First-principles data

## Mg₅Ag₆Ga (Immm)
DFT (PBEsol) results
remark: without LO-TO splitting
highest phonon wavenumber at q = 0 (without LO–TO splitting): 259 cm-1

## Co3Pd2Si5 (P4/mmm)
PET-OMat-S (machine-learned potential) results
remark: without LO-TO splitting
highest phonon wavenumber at q = 0 (without LO–TO splitting): 365 cm-1

## TaTi₃P₂ (I4mm)
PET-OMat-S (machine-learned potential) results
remark: without LO-TO splitting
highest phonon wavenumber at q = 0 (without LO–TO splitting): 408 cm-1

## Fr₃RbNa₂BiAs (P3m1)
PET-MAD-S 1.6 (machine-learned potential) results
remark: without LO-TO splitting
highest phonon wavenumber at q = 0 (without LO–TO splitting): 163 cm-1

## Sc₂Ir₃Pb₂ (R3m)
MACE-MPA-0 (machine-learned potential) results
remark: without LO-TO splitting
highest phonon wavenumber at q = 0 (without LO–TO splitting): 216 cm-1

## Bi₂SbS₄ (Imma)
PET-OMat-S (machine-learned potential) results
remark: without LO-TO splitting
highest phonon wavenumber at q = 0 (without LO–TO splitting): 260 cm-1

## HfRu₃Si₄ (Pm)
PET-OMat-S (machine-learned potential) results
remark: without LO-TO splitting
highest phonon wavenumber at q = 0 (without LO–TO splitting): 471 cm-1

## Ba3Ag3Cd2InGe6 (F222)
PET-OMat-S (machine-learned potential) results
remark: without LO-TO splitting
highest phonon wavenumber at q = 0 (without LO–TO splitting): 194 cm-1

## cadmium metastannate (CdSnO₃) (R3̄c)
DFT (PBEsol) results
remark: without LO-TO splitting
highest phonon wavenumber at q = 0 (without LO–TO splitting): 694 cm-1

## C₄H₁₀F₄GeS₂ (P2₁/c), under 1.5 GPa pressure
rVV10 results
remark: without LO-TO splitting
highest phonon wavenumber at q = 0 (without LO–TO splitting): 3116 cm-1

## Hg₄Zn₃Se₂Te₅ (R3m)
PET-OMat-S (machine-learned potential) results
remark: without LO-TO splitting
highest phonon wavenumber at q = 0 (without LO–TO splitting): 201 cm-1

## LiRhNiGa (F4̄3m)
DFT (PBEsol) results
remark: without LO-TO splitting
highest phonon wavenumber at q = 0 (without LO–TO splitting): 471 cm-1

## In₂HfC (P6₃/mmc)
BEEF-vdW results
remark: without LO-TO splitting
highest phonon wavenumber at q = 0 (without LO–TO splitting): 370 cm-1

## AlMoIrRh (Pmmm)
DFT (PBEsol) results
remark: without LO-TO splitting
highest phonon wavenumber at q = 0 (without LO–TO splitting): 318 cm-1

## Mg₂ZrRh₄Ge (P4/mmm)
DFT (PBEsol) results
remark: without LO-TO splitting
highest phonon wavenumber at q = 0 (without LO–TO splitting): 350 cm-1

## CuGe₂P₃ (Cc)
PET-MAD-S 1.6 (machine-learned potential) results
remark: without LO-TO splitting
highest phonon wavenumber at q = 0 (without LO–TO splitting): 360 cm-1

## MnFe5Co2 (I4/mmm)
MEAM (force field) results
remark: without LO-TO splitting
highest phonon wavenumber at q = 0 (without LO–TO splitting): 304 cm-1

## C₁₈H₁₀F₂N₂O₄ (P1̄), under 2 GPa pressure
rVV10 results
remark: without LO-TO splitting
highest phonon wavenumber at q = 0 (without LO–TO splitting): 3202 cm-1

## In₂Ga₂PSb₃ (R3̄m)
DFT (PBEsol) results
remark: without LO-TO splitting
highest phonon wavenumber at q = 0 (without LO–TO splitting): 180 cm-1

## CrNi₆Pb (P4/mmm)
MACE-MPA-0 (machine-learned potential) results
remark: without LO-TO splitting
highest phonon wavenumber at q = 0 (without LO–TO splitting): 240 cm-1

## aluminum monoselenide (AlSe), nanosheet, both in-plane lattice constants changed by +2%
rev-vdW-DF2 results
remark: without LO-TO splitting
highest phonon wavenumber at q = 0 (without LO–TO splitting): 446 cm-1

## TaNb2TiCo8 (P3m1)
MACE-MPA-0 (machine-learned potential) results
remark: without LO-TO splitting
highest phonon wavenumber at q = 0 (without LO–TO splitting): 315 cm-1

## TaGaO₂ (R3̄m)
MACE-MPA-0 (machine-learned potential) results
remark: without LO-TO splitting
highest phonon wavenumber at q = 0 (without LO–TO splitting): 455 cm-1

## Mg3SSe2 (P3m1)
PET-OMAD-S+D3(BJ) (machine-learned potential) results
remark: without LO-TO splitting
highest phonon wavenumber at q = 0 (without LO–TO splitting): 382 cm-1